DFT results

Ba8PtSi2O14 in C2/m, monoclinic; r2SCAN; C46 3.8 GPa
Ag3ScF6 in P6322, hexagonal; r2SCAN; calculated band gap E_g 2.13 eV
RbLiAgBr3 in P21/m, monoclinic; r2SCAN+rVV10; V/N 28.6 Å³ per atom
TiH2Cl3 in P63/mmc, hexagonal; r2SCAN+U+rVV10; average volume of titanium atoms by Bader partitioning 9.1 Å3; average volume of hydrogen atoms by Bader partitioning 10.0 Å3; average volume of chlorine atoms by Bader partitioning 31.1 Å3
BaCa2Mg2Ga2 in R-3m, rhombohedral; r2SCAN; 5p orbital population per Ba atom (occupied states) 6.0; barium 5p band centre (filled states only, Fermi level at zero) -14.08 eV; 4s orbital population per Ga atom (occupied states) 1.6; gallium 4s band centre (filled states only, Fermi level at zero) -5.77 eV; 4p orbital population per Ga atom (occupied states) 3.9; gallium 4p band centre (filled states only, Fermi level at zero) -1.11 eV
ScAuGe in P-6m2, hexagonal; r2SCAN; formation energy -0.77 eV/atom
MgCoMn3O8 in R-3m, rhombohedral; HSE06; size of the largest magnetic moment inside any manganese atomic sphere 2.70 Bohr magnetons; size of the largest magnetic moment inside any cobalt atomic sphere 2.64 Bohr magnetons
GdPdAl in P-62m; r2SCAN; density of electronic states at ε_F 0.55 per eV per atom
K4(Se2)(SeH)2 in C2/m, monoclinic; r2SCAN+rVV10 shifted to the HSE06 gap; n(0) 1.86; high-frequency relative permittivity 3.47; real refractive index (589 nm) 1.93; long-wavelength Δn 0.170; 589 nm birefringence 0.183; direct optical absorption onset E_onset at 1 μm⁻¹ 2.62 eV
C15H12BrNO in P21, monoclinic; r2SCAN+rVV10; 2p orbital population per C atom (occupied states) 2.7; centroid of the occupied C 2p PDOS (E_VBM = 0) -5.17 eV; 1s orbital population per H atom (occupied states) 0.7; centroid of the occupied H 1s PDOS (E_VBM = 0) -6.43 eV; 2p orbital population per O atom (occupied states) 4.6; centroid of the occupied O 2p PDOS (E_VBM = 0) -3.37 eV
Ag2MnInS4 in I-4, tetragonal; r2SCAN; formation energy -0.56 eV/atom
Li2PaPuO6 in R-3, rhombohedral; r2SCAN; effective mass of holes in the a–b plane 6.1 m0; hole effective mass along the c axis 4.1 m0
Sc5MgAu6 in Immm; r2SCAN; reflectance dip wavelength 460 nm; reflectance R(λ_dip) 30 %
Sr2Ca6IrAg in Fm-3m, cubic; r2SCAN; C11 48.0 GPa; C12 11.1 GPa; C44 9.1 GPa
NiPd2Sn4 in C2/m; r2SCAN; ε_2^inter(3 eV) 15; ε_2^inter(5 eV) 6.3
SrLaNiO4 in I4mm, tetragonal; r2SCAN+U; C11 261 GPa; C12 62.6 GPa; C13 107 GPa; C33 248 GPa; C44 77.0 GPa; C66 71.0 GPa